DFT results

BeAl2SiN4 [I-42m] was studied in r²SCAN, where its frequency of the lowest Γ-point optical mode (negative values denote imaginary frequencies) equals 384.5 cm^-1, its one-third of the trace of the high-frequency dielectric tensor equals 4.265, its direction-averaged n(0) equals 2.065 and its Δn (ne − no) equals 0.000.